DFT results

orthorhombic Cu2O3 (space group Fdd2) by HSE06 (remark: relaxed again to a c axis 6% longer than its try's) -> bulk modulus K at the HSE06 level 110 GPa, elastic shear modulus μ at the HSE06 level 61 GPa, Young's modulus calculated with HSE06 154 GPa
full-Heusler AuBa2Sb by HSE06 -> bulk modulus K at the HSE06 level 33 GPa, elastic shear modulus μ at the HSE06 level 19 GPa, Young's modulus calculated with HSE06 48 GPa
rhombohedral NiSrF6 (space group R-3m) by HSE06 -> bulk modulus K at the HSE06 level 56 GPa, elastic shear modulus μ at the HSE06 level 22 GPa, Young's modulus calculated with HSE06 58 GPa
cubic ordered Ba0.75Sr0.25O (space group Pm-3m) by HSE06 -> bulk modulus K at the HSE06 level 79 GPa, elastic shear modulus μ at the HSE06 level 41 GPa, Young's modulus calculated with HSE06 105 GPa
TlAuF4 (space group I4/mcm) by HSE06 -> bulk modulus K at the HSE06 level 18 GPa, elastic shear modulus μ at the HSE06 level 6 GPa, Young's modulus calculated with HSE06 17 GPa